At the MACE-MPA-0 (machine-learned potential) level, MnFeCoNi [Pmm2] (+0.8% uniaxial strain along [100]) shows an energy difference ΔE with respect to the unstrained lattice of 0.251 meV per atom and a tension-positive uniaxial stress of 0.843 GPa.
According to GFN1-xTB (tight binding), Mo4S7Se [Cm] (-0.8% biaxial strain in the (100) plane) (remark: doubtful: it relaxed to a cell whose proportions differ from the given one's by over 8%) has an energy difference ΔE with respect to the unstrained lattice of 1.351 meV per atom and an average in-plane stress (tensile positive) of -1.512 GPa.